Simulation summary

PBEsol predicts that hexagonal mercuric oxide (P6₃mc, no. 186) has a total energy with respect to the NaCl-type structure of 5.20 meV/atom.